{"compound": "bare (111)-oriented Cu2O surface", "system": "ordered monolayer of the thiol C11H25NS (R-SH → RS* + H*, R = 11-aminoundecyl, H* on a surface anion), 1-molecule cell, 3.23 molecules/nm²", "method": "optB88-vdW on rev-vdW-DF2 geometries", "remark": "this kind of calculation missed its lab check; such changes were mostly too negative; a non-stoichiometric surface may be more stable; includes a rearrangement of the surface", "change in work function after coating, taken as the vacuum-level step with band bending neglected [eV]": -1.11}
{"compound": "hydroxylated monoclinic HfO2(-111), with 2.3 terminal OH and 2.3 bridging OH per nm²", "system": "reaction O-H* + AlMe2Cl → O-AlMeCl* + CH4 (first ligand exchange), 1.31 nm² surface cell", "method": "transition-state theory on rev-vdW-DF2//r2SCAN+rVV10", "remark": "r2SCAN+rVV10 missed its lab check on barriers", "log10(k/s⁻¹) from the adsorbed state at 100 °C": 6.3, "log10(k/s⁻¹) from the adsorbed state at 200 °C": 7.8, "log10(k/s⁻¹) from the adsorbed state at 300 °C": 8.7, "log10(k/s⁻¹) from the adsorbed state at 400 °C": 9.4}
{"compound": "hcp Ru (1 1 -2 10)[1-100] symmetric tilt grain boundary", "method": "RPBE", "remark": "the same calculation in r2SCAN missed its lab check", "grain-boundary energy, γGB [J m⁻²]": 1.916}
{"compound": "α-quartz SiO2", "system": "complex formed by a P-on-Si substitution and an O monovacancy, charge 0, spin 1/2, about C1 symmetry, nucleus: O with 1 P at 1.60 Å and 1 Si at 1.63 Å, 3.43 Å from the atom with the most spin", "method": "r2SCAN on HSE06 geometries", "e²qQ/h for ¹⁷O [MHz]": -7.40, "Voronoi atomic spin population ρ [electrons]": 0.021}
{"compound": "amorphous In-Ga oxide (In:Ga = 1:1)", "system": "O atom (bonded to 2 In and 1 Ga; 3.97 Å from the defect) at interstitial H (charge -1; as H on metal; nearest metals In at 1.9 Å, In at 2.3 Å, In at 2.7 Å, In at 3.2 Å and Ga at 3.4 Å)", "method": "HSE06 on r2SCAN geometries", "remark": "such values missed their lab check; a learned potential made the glass; usually not the lowest form at this charge", "NQCC C_Q for ¹⁷O [MHz]": 5.63}
{"compound": "amorphous In-Ga-Zn oxide (In:Ga:Zn = 4:1:1)", "system": "In atom (neighbours O at 2.04, 2.08, 2.09 and 2.09 Å; H at 2.21 Å; nearest metal Zn at 3.12 Å; 2.21 Å from the defect) at interstitial H (charge 0; as H on metal; nearest metals Zn at 2.0 Å, In at 2.2 Å, Zn at 2.6 Å, In at 2.8 Å and In at 3.1 Å)", "method": "HSE06 on r2SCAN geometries", "remark": "a learned potential made the glass; the structure isn't a minimum in HSE06; this form is never the stable one in HSE06", "s-projected atomic spin population (PAW sphere) [electrons]": -0.011, "p component of the local spin magnetization in the PAW sphere [electrons]": -0.002, "d-projected spin population within the atomic PAW sphere [electrons]": 0.014}
{"compound": "bare copper(111)", "system": "reaction [C6H13S]* + HfCl4 → Cl* + [C6H13S]HfCl3 at a full inhibitor layer of hexanethiol (bound by HexSH → C6H13S* + ½ H2; 6.1 per nm²), 1.48 nm² surface unit cell, gas-phase pressure of 10 Pa", "method": "transition-state theory on optB88-vdW//r2SCAN+rVV10", "remark": "not checked against measurements; from a constrained structure, not a true saddle; with estimated vibrations", "decadic logarithm of the rate coefficient in s⁻¹ for reaction out of the adsorbed state at 250 °C": -23.3}
{"compound": "amorphous In-Zn oxide (In:Zn = 1:3)", "system": "O atom (bonded to 1 In and 3 Zn; 3.03 Å from the defect) at an O vacancy holding two H (charge 0; as two H on metals; the missing O was bonded to 1 In and 3 Zn; nearest metals Zn at 1.9 Å, Zn at 2.1 Å, Zn at 2.2 Å, In at 2.3 Å and Zn at 3.0 Å)", "method": "LAK on r2SCAN geometries", "remark": "such values missed their lab check; a learned potential made the glass", "NQCC C_Q for ¹⁷O [MHz]": -1.64}
{"compound": "gas-phase silylation reaction SnCl4 + SiH4 → Sn(SiH3)Cl3 + HCl", "method": "PW6B95-D3(BJ)//ωB97X-D3(BJ)", "remark": "not checked against measurements", "298 K reaction enthalpy [kJ/mol]": 29.3}
{"compound": "SiF3–OSiH3 + H2O (aqueous Si–O cleavage assisted by HF, SiO2 cluster model)", "system": "explicit solvation by 3 further H2O, 1 mol dm⁻³ etchant, by an associative mechanism", "method": "DLPNO-CCSD(T)/CBS//B3LYP-D4 plus ωB97M-V/SMD solvation", "remark": "this method missed its lab check; the change with temperature is unreliable", "common logarithm of the transition-state theory (TST) rate per bond per second in 1 molar etchant at 80 °C": 2.9}
{"compound": "pseudomorphic Ta on Ru(0001)", "system": "3 monolayers", "method": "r2SCAN+rVV10", "WF [eV]": 5.56, "shortest distance between the first layer and substrate Ru atoms [Å]": 2.81, "Bader atomic charge averaged over the first layer [e]": 0.30, "magnitude of the Hirshfeld spin moment per top-layer atom [μ_B]": 0.00, "top-layer d-band center, εd − EF [eV]": 1.00}
{"compound": "Ge on S's site in free-standing monolayer 1T-SnS2", "method": "rev-vdW-DF2", "remark": "such values missed their lab check", "(−2/−1) level relative to the valence band maximum [eV]": 1.90, "(−2/−1) level's depth below the conduction band minimum [eV]": -0.42, "(-1/-2) transition level referenced to vacuum [eV]": -5.04}